Calculated properties

| Crystal | Space group | Case | Theory | Remark | Result |
|---|---|---|---|---|---|
| S2 Se1 Te2 Zn5 | R3m, No. 160 | - | AK13 | - | average electronic part of the relative permittivity 5.888; directionally averaged long-wavelength refractive index 2.427 |
| C2 Cl1 F1 La2 N4 | Pm, No. 6 | - | SCAN+rVV10 | doubtful | m_h* (harmonic average over directions) 2.945 m₀ |
| Cl4 Cs3 Fr1 | Cmmm, No. 65 | - | PET-MAD-S 1.6 (machine-learned potential) | - | lowest ω_opt(Γ) (< 0 if imaginary) 21.18 cm-1 |
| Ba1 Cu2 Ga2 | I4/mmm, No. 139 | - | hybrid DFT (HSE06) | - | density of electronic states g(E) within roughly 0.2 eV on either side of the Fermi level 0.398 states/eV per atom |
| B1 In3 P4 | Pmm2, No. 25 | in the unit cell of Ga3BP4 | DFT-PBEsol | - | density of electronic states g(E) within roughly 0.2 eV on either side of the Fermi level 0.054 states/eV per atom |
| Nb1 Ti3 | Amm2, No. 38 | - | hybrid DFT (HSE06) | - | density of electronic states g(E) within roughly 0.2 eV on either side of the Fermi level 1.182 states/eV per atom; average band velocity magnitude at E_F 3.231 10⁵ m/s |
| Ga5 Pt1 Sc3 | P-62m, No. 189 | - | PET-OMat-S (machine-learned potential) | - | G_H 59.30 GPa; Hill-averaged Young's modulus 147.2 GPa; elastic stiffness coefficient c11 161.7 GPa; elastic stiffness coefficient c12 54.51 GPa; elastic stiffness coefficient c13 66.22 GPa; elastic stiffness coefficient c33 156.3 GPa |
| Pt2 S2 Se2 Sn1 Te2 | Cm, No. 8 | - | rVV10 | - | ΔE_f -0.38 eV atom⁻¹ |
| Fe1 Pb1 | Cmmm, No. 65 | - | r²SCAN+rVV10 | - | density of electronic states g(E) within roughly 0.4 eV on either side of the Fermi level 0.551 states/eV per atom; spin polarization ratio near the Fermi energy -25.37 %; maximum spin magnetic moment on a single atom 2.875 μB |
| rock-salt InN | - | (110) biaxial strain, ε = -2.4% | DFT (LDA) | - | strain energy E_s 18.66 meV/atom; mean in-plane stress σ_∥ (positive = tensile) -10.14 GPa |
| Al1 As1 P1 Tl1 | Cc, No. 9 | - | WC | - | computed band-gap energy 0.40 eV |
| HfTiMnNi | P4mm | - | hybrid DFT (HSE06) | - | volume 14.5 A^3/atom |